Computed values

SrInAlS4 (P4/nbm); PET-OMat-S (machine-learned potential); shear modulus (Hill average): 16.81 GPa; Young's modulus (Hill average): 42.84 GPa; elastic constant C11: 49.65 GPa; elastic constant C12: 18.47 GPa; elastic constant C13: 15.39 GPa; elastic constant C33: 96.45 GPa
ordered Sc2Al0.75In0.25Se (R-3m); SevenNet-l3i5 (machine-learned potential); shear modulus (Hill average): 30.37 GPa; Young's modulus (Hill average): 80.33 GPa; elastic constant C11: 108.4 GPa; elastic constant C12: 42.19 GPa; elastic constant C13: 66.83 GPa; elastic constant C33: 120.5 GPa